Simulation summary

free-standing (110) slab of polar orthorhombic (Pca21) HfO2 with 8 cation layers, polar axis along c, 3 O replaced by NH on each surface per 36 Å² cell; r2SCAN+rVV10 (remark: not checked against measurements); surface stress along the cell's 5.04 Å edge (positive if tensile) -3.38 N/m; surface stress perpendicular to the cell's 5.04 Å edge (positive if tensile) 2.57 N/m; magnitude of the shear surface stress along the cell's 5.04 Å edge 0.01 N/m
free-standing (100) slab of polar orthorhombic (Pca21) Hf0.5Zr0.5O2 with 6 cation layers, polar axis: c, ordering: alternate Hf and Zr planes, adsorbate loading per face: 3 H2O per 26 Å²; r2SCAN+rVV10 (remark: not checked against measurements); surface stress along the cell's 5.04 Å edge (positive if tensile) -0.34 N/m; surface stress perpendicular to the cell's 5.04 Å edge (positive if tensile) -1.58 N/m; magnitude of the shear surface stress along the cell's 5.04 Å edge 0.11 N/m